Calculated properties

Task: estimate the GGA-PBEsol result for Si in the symmetric tilt Σ3(112)/[1-10] GB of fcc Cu (one solute per 0.63 nm² of boundary area) (remark: the same calculation in r2SCAN missed its lab check).
Answer: segregation energy from a substitutional site in bulk Cu (negative if bound) (most stable site) -0.15 eV